1. InB₄P₄Sb [I4̄]: GGA-PBEsol static relative permittivity 12.8
2. rock-salt CaO [Fm-3m], +1.6% biaxial strain in the (111) plane: r2SCAN+D3(BJ)-ATM static relative permittivity 14.6 [observed: unstrained CaO (NaCl type, Fm-3m): static permittivity 11.8]